{"compound": "WSi2", "space_group": "C222", "method": "Boltzmann transport at a constant relaxation time (r²SCAN's bands fitted to HSE06's, with spin-orbit coupling)", "Seebeck coefficient at 600 K and an electron concentration of 10²⁰ cm⁻³ in the constant relaxation time approximation [μV/K]": -116, "p-type conductivity mass at 600 K and a doping level of 10²⁰ cm⁻³ [mₑ]": 0.55, "S (p-type, 10²⁰ cm⁻³, 600 K, constant τ) [μV/K]": 78, "n-type PF_best/PF_worst at 600 K and the optimal doping for the best axis": 216.9, "p-type power factor anisotropy at 600 K (best-axis peak over worst-axis value at the same doping)": 1000, "n-type N_v*K* at 600 K and a carrier density of 10²⁰ cm⁻³": 3.3}